First-principles data

## Al2CuIr in Cmme, neutral Al on the Ir site, 32-atom simulation cell, with respect to the elemental phases
MS-B86bl results
remark: doubtful: it includes the strain energy of another functional's geometry
formation energy E_f: 4.33 eV